DFT results

[r2SCAN] Ag2Ba (#191): formation energy = -0.29 eV atom⁻¹
[r2SCAN] ScTe (P63/mmc): formation energy = -1.32 eV atom⁻¹